Simulation summary

ordered Cu₂GeSe₀.₅S₀.₅Te₂ (No. 8) was studied in PET-OMAD-S (machine-learned potential), where its enthalpy of formation equals -0.11 eV atom⁻¹.